Simulation summary

PET-OMat-S+D3(BJ) (machine-learned potential) run on In4TeSeS2 (P3m1) finished: bulk elastic modulus = 29 GPa
MACE-MPA-0+D3(BJ) (machine-learned potential) run on Al2Ga2In3ScO12 (R3, No. 146) finished: bulk elastic modulus = 172 GPa
LDA run on ordered CaTe0.75Se0.25 (Pm-3m, No. 221) finished: bulk elastic modulus = 47 GPa
MACE-MPA-0 (machine-learned potential) run on NiCoRu (P3m1, No. 156) finished: bulk elastic modulus = 228 GPa
r2SCAN run on GaAlIn2O6 (Pm, No. 6) finished: bulk elastic modulus = 202 GPa
PBEsol run on Ga3In2PAs4 (R3m, No. 160) finished: bulk elastic modulus = 65 GPa
PET-OMat-S (machine-learned potential) run on ordered In0.5Al0.5Sb (P-4m2, No. 115) finished: bulk elastic modulus = 43 GPa
GFN1-xTB (tight binding) run on SnSi5Ge6 (P3m1) finished: bulk elastic modulus = 72 GPa
PET-OMat-S (machine-learned potential) run on Ni5Pt4Fe2Mn (P4mm, No. 99) finished: bulk elastic modulus = 182 GPa
PET-OMat-S+D3(BJ) (machine-learned potential) run on Ca2Cs2BrCl5 (I4/mmm, No. 139) finished: bulk elastic modulus = 25 GPa
SevenNet-l3i5 (machine-learned potential) run on RhRu3 (Pmmn, No. 59) finished: bulk elastic modulus = 285 GPa
SevenNet-0 (machine-learned potential) run on Sc7LuTe (P-6, No. 174) finished: bulk elastic modulus = 63 GPa
PET-OMAD-S+D3(BJ) (machine-learned potential) run on TiZr2S3Se3 (R3, No. 146) finished: bulk elastic modulus = 47 GPa
SevenNet-l3i5 (machine-learned potential) run on MoBaAs2O8 (C2/m, No. 12) finished: bulk elastic modulus = 50 GPa
r2SCAN run on Cd2SiGeAs4 (I-4, No. 82) finished: bulk elastic modulus = 65 GPa
EAM (force field) run on CuNiCo3 (Imm2, No. 44) finished: bulk elastic modulus = 167 GPa